Calculated properties

1. CuZn2AlSe4 (I-42m), neutral V_Se defect, Se-rich: r2SCAN defect formation energy (no ionic relaxation) 4.58 eV, total moment difference (final − initial) 0.0 Bohr magnetons
2. Nb6RuPd (Pm-3), (100) surface, ending in Nb over Nb2Ru and, on the other side, ending in Nb2Pd over Nb: r2SCAN surface energy γ̄ (mean of top and bottom surfaces) 2.59 J/m2, directionally averaged mean tensile surface stress f 2.9 N/m